gaseous MgBr, name: magnesium monobromide; ωB97M-V//ωB97X-D3(BJ); Mg(3s) character of the attached electron's orbital at the anion's equilibrium geometry 78 %; Br(4p) character of the attached electron's orbital at the anion's equilibrium geometry 12 %; proportion of the additional electron's orbital in the relaxed negative ion not described by the free atoms' occupied shells 8 %; root-mean-square orbital radius r_rms of the excess electron (relaxed anion) 2.3 Å